Calculated properties

Task: estimate the DFT (r2SCAN) result for Ca3Cu2O4Br2 [I4/mmm].
Answer: ħω_p,max − ħω_p,min (r²SCAN) 3.60 eV